* HfZrTc₄ (F-43m, No. 216): PBEsol+Gutzwiller m*/m_band (Gutzwiller approximation) 1.06, Sommerfeld coefficient γ per formula unit in the Gutzwiller approximation 17.6 mJ/(mol K²), r.m.s. on-site magnetic moment per Cartesian component at the largest-moment site (Gutzwiller method) 1.69 μ_B
* Ti4Tc (I4/m): PBEsol+Gutzwiller m*/m_band (Gutzwiller approximation) 1.08, Sommerfeld coefficient γ per formula unit in the Gutzwiller approximation 17.4 mJ/(mol K²), r.m.s. on-site magnetic moment per Cartesian component at the largest-moment site (Gutzwiller method) 1.59 μ_B